Simulation summary

iridium incorporated at one Al lattice site 2.3 Å beneath the Al-terminated (001) surface of CuAl₂ (θ) was studied in rev-vdW-DF2, where its perpendicular height of iridium measured from the outermost atoms of the clean surface equals -2.56 Å, its distance of Ir from the ideal lattice position equals 0.45 Å, its minimum Ir–Al interatomic distance equals 2.47 Å, its minimum Ir–Cu interatomic distance equals 2.66 Å, its partial charge on Ir from Bader analysis equals -2.34 e and its maximal displacement magnitude among host atoms equals 0.47 Å.
Within DFT-r2SCAN, the Mo_Si substitutional defect at the coincidence-site-lattice interface of Si-terminated CoSi₂(111) and Ru(0001) (A = 0.86 nm² per solute, coincidence lattice of 7:13 surface meshes, azimuthal rotation 5.2°, Ru strained by 2% and 2%) (remark: this method missed its lab check; an idealized interface, with no sites tried inside the Ru; the conductor would break within itself first) is found to have a Rice-Wang change in work of separation per solute atom, solute on the CoSi₂ fracture surface (negative if embrittling) of -0.34 eV and a solute-induced change in the work of separation per unit area, with the solute left on the CoSi₂ fracture surface of -0.06 J/m².